{"compound": "SiC", "space_group": "P3m1", "method": "RPBE", "remark": "doubtful: it includes the strain energy of another functional's geometry", "energy difference ΔE with respect to the P63mc phase [meV atom⁻¹]": 1.07}
{"compound": "15R-ZnS", "method": "MACE-MPA-0 (machine-learned potential)", "energy difference ΔE with respect to the P63mc phase [meV atom⁻¹]": 1.23}
{"compound": "zinc blende MoN", "method": "optB88-vdW", "remark": "doubtful: it includes the strain energy of another functional's geometry", "energy difference ΔE with respect to the P63mc phase [meV atom⁻¹]": 368.5}